HfZrO4 (Pc), Ga on Hf's site next to interstitial H, polar orthorhombic phase, Hf and Zr in alternate (001) planes, charge +1, spin 1/2, about C1 symmetry, nucleus: Zr with 7 O at 2.04 to 2.28 Å, 2.14 Å from the atom with the most spin
functional: DD-PBE0 on HSE06 geometries
remark: a lower, rearranged state exists; the sign means little, as η is near 1
C_Q(⁹¹Zr): 14.4 MHz